{"formula": "Si(100)-2×1 fully covered by Br-Si-Si-Br dimers", "case": "one impact of a neutral 5 eV H atom, incident along the normal, aimed at a point 0.1 Å from the highest Si atom, on a line that passes 0.77 Å from Br 2.1 Å above the top and 0.10 Å from Si at the top, slab at 0 K, depths below the host's highest atom, negative above it", "xc": "r2SCAN molecular dynamics", "remark": "one trajectory, not a mean", "distance from the projectile to its nearest atom (at 143.3 fs) [Å]": 1.28}
{"formula": "clean (111) surface of platinum", "case": "one impact of a neutral 6.8 eV Xe atom, projectile launched 45° from the normal, aimed to miss one top-layer platinum atom by 1.09 Å and another by 1.00 Å, 0 K substrate, depths taken from the highest host atom, negative above it", "xc": "r2SCAN molecular dynamics", "remark": "one trajectory, not a mean", "distance from the projectile to its nearest atom (at 1.3 fs) [Å]": 4.45, "distance from the projectile to its nearest atom (at 24 fs) [Å]": 3.95, "distance from the projectile to its nearest atom (at 44.4 fs) [Å]": 3.56, "distance from the projectile to its nearest atom (at 64.9 fs) [Å]": 3.26, "distance from the projectile to its nearest atom (at 85.7 fs) [Å]": 2.75, "distance from the projectile to its nearest atom (at 107.9 fs) [Å]": 2.24}